Calculations on Ba8O48Sr8Ti15Zr [I4mm] with r2SCANh yield a net magnetization of 0.0 Bohr magnetons per atom.

With r2SCAN+U, we obtain for the BaFe4Mn2O11(010) surface [Cc] a VBM depth below vacuum of 5.6 eV.